{"compound": "HgZnGaSb2", "space_group": "P2/m", "method": "DFT (PBEsol)", "remark": "doubtful: it includes the strain energy of another functional's geometry", "formation energy [eV/atom]": 0.22}
{"compound": "BiAl3O6", "space_group": "R3, No. 146", "method": "r2SCAN meta-GGA", "calculated band gap [eV]": 3.20}
{"compound": "TaVP2", "space_group": "Pmm2, No. 25", "method": "PET-MAD-S 1.6 (machine-learned potential)", "remark": "without LO-TO splitting", "highest zone-center phonon frequency [cm-1]": 394}
{"compound": "AlN", "method": "GW (G0W0@PBEsol)", "calculated band gap [eV]": 5.61, "experiment": "band gap = 6.2 eV (adamantine, 300 K)"}
{"compound": "VWS4", "space_group": "P-3m1, No. 164", "method": "PBE+D3(BJ)", "density [g/cm³]": 5.936, "mean distance to the nearest neighbour [Å]": 2.373, "lattice constant a [Å]": 3.146, "lattice constant c [Å]": 23.69, "mean distance from the V site to its 6 nearest neighbours [Å]": 2.342}
{"compound": "Fe6PtPd", "space_group": "P4/mmm, No. 123", "system": "+1.2% shear deformation between [100] and [001]", "method": "DFT (PBEsol)", "density of states within about 0.2 eV of the Fermi level [states/eV per atom]": 1.135, "spin polarisation near the Fermi level [%]": -51.72, "largest spin moment on one atom [μB]": 2.673, "energy relative to the unstrained cell [meV/atom]": 0.480, "shear stress [GPa]": 1.043}
{"compound": "V2Hf2S7Se", "space_group": "P3m1, No. 156", "method": "PBE+D3(BJ)", "volume [Å³/atom]": 19.3}
{"compound": "Cs4SnS4", "space_group": "P-43m, No. 215", "method": "DFT (PBEsol)", "calculated smallest direct gap [eV]": 2.324}